{"compound": "Hg4MgS5 (1110)", "space_group": "No. 119", "system": "terminated by Hg4MgS5 over Hg4MgS5, from the bulk band edges", "method": "r2SCAN+rVV10", "electron affinity [eV]": 5.50}
{"compound": "HgCd3Se4", "space_group": "Pmn21", "system": "N on Se's site, site 2a at 0 0.83 0.13, in the growth that favours it most", "method": "r2SCAN+rVV10 with HSE06 band edges", "formation energy with Fermi level at valence band top (charge +3) [eV]": 5.01, "formation energy with Fermi level at valence band top (charge +2) [eV]": 4.31, "formation energy with Fermi level at valence band top (charge -1) [eV]": 4.50}
{"compound": "monoclinic hafnia", "system": "nearest-neighbor Sn_Hf–In_Hf pair", "method": "HSE", "metastable transition level above valence band (-1/-2) [eV]": 4.94, "metastable transition level below conduction band (-1/-2) [eV]": 0.75, "metastable transition level above valence band (-2/-3) [eV]": 4.42, "metastable transition level below conduction band (-2/-3) [eV]": 1.27}
{"compound": "Sr2Sc2B4O11", "space_group": "No. 2", "system": "point defect Vac_B, 2i Wyckoff site with reduced coordinates (0.15, 0.84, 0.9)", "method": "r2SCAN with HSE06 band edges", "transition level above valence band (-1/-3) [eV]": 2.80, "transition level below conduction band (-1/-3) [eV]": 3.66}
{"compound": "cassiterite (stannic oxide)", "system": "nearest-neighbor Vac_Sn–Sb_Sn pair", "method": "PBE0", "remark": "Sb_Sn–v_Sn(+1) can rearrange into a lower defect; the host may rearrange around Sb_Sn–v_Sn(+1); the host may rearrange around Sb_Sn–v_Sn(0); Sb_Sn–v_Sn can rearrange into a lower defect", "transition level above valence band (+1/0) [eV]": 1.80}
{"compound": "aluminum arsenide", "system": "migration of the Si interstitial, q = 0", "method": "r²SCAN", "remark": "At the highest saddle the closed shell isn't the lowest electronic state; If the spin changes on the way, to 2 unpaired electrons, the barrier in r2SCAN could be as low as 0.52 eV", "migration barrier (in all three dimensions) [eV]": 0.64}
{"compound": "La6As5Se (010)", "space_group": "No. 12", "system": "terminated by La2As2 over La2As2", "method": "r2SCAN+rVV10", "work function [eV]": 3.14}
{"compound": "Ti11MgO20 (010)", "space_group": "No. 8", "system": "terminated by Ti2O2 over 2 O, from the bulk band edges", "method": "r2SCAN+U", "electron affinity [eV]": 1.73}